Computed values

At the HISS level, MgScGa2 intermetallic (P4/mmm, no. 123) shows an electronic density of states near the Fermi level (within about 0.2 eV) of 0.215 states/eV per atom, a G_VRH of 63.78 GPa, a Hill Young's modulus E_H of 149.2 GPa, an elastic stiffness c11 of 147.9 GPa, an elastic stiffness c12 of 24.49 GPa and an elastic stiffness c13 of 42.82 GPa.

According to r²SCAN+D3(BJ)-ATM, Sc2SnN (scandium tin nitride) (R-3m, no. 166) has an electronic density of states near the Fermi level (within about 0.2 eV) of 0.281 states/eV per atom and a mean Fermi velocity ⟨v_F⟩ of 5.889 10⁵ m/s.

According to WC, Zn2InN (zinc indium nitride) (P6_3/mmc, no. 194) (on the lattice of Mg2InN) has an electronic density of states near the Fermi level (within about 0.2 eV) of 0.346 states/eV per atom.

At the rSCAN level, MgCd2Sn intermetallic (P4/mmm, no. 123) (on the lattice of MgAg2Sn) shows an electronic density of states near the Fermi level (within about 0.2 eV) of 0.308 states/eV per atom and a mean Fermi velocity ⟨v_F⟩ of 13.07 10⁵ m/s.

At the HSE06 level, Ca2HfZrAs4 (P2/m) (on the lattice of Ca2HfZrP4) shows an electronic density of states near the Fermi level (within about 0.2 eV) of 0.095 states/eV per atom.

According to r2SCAN, Cu2InGa intermetallic (P4/mmm, no. 123) has an electronic density of states near the Fermi level (within about 0.2 eV) of 0.328 states/eV per atom, a Drude ħω_p (rms average over x, y and z) of 8.083 eV, an in-plane Drude plasma frequency of 8.682 eV, a Drude plasma frequency for light polarized along c of 6.726 eV, a ⟨ρλ⟩ (orientational average) of 8.718 10⁻¹⁶ Ω m² and a product of resistivity and electron mean free path in the ab plane of 7.843 10⁻¹⁶ Ω m².

According to HSE12+SOC, B2 AuMg (+0.75% biaxial strain in the (001) plane) has an electronic density of states near the Fermi level (within about 0.2 eV) of 0.240 states/eV per atom and a mean Fermi velocity ⟨v_F⟩ of 15.40 10⁵ m/s.

According to r2SCAN, In3IrAu2 intermetallic (P4/mmm, no. 123) has an electronic density of states near the Fermi level (within about 0.2 eV) of 0.343 states/eV per atom.